[r²SCAN+rVV10] polar orthorhombic (Pca21) Hf0.5Zr0.5O2 with Ag on 6.25% of the cation sites and compensating vacancies on 4.69% of the O sites, stress-free, one quasi-random Hf15Zr15Ag2O61 cell: Z*(Ag), mean = 1.29 e, Z*(Hf), mean = 5.19 e, Z*(Zr), mean = 5.31 e, Z*(O), mean = -2.62 e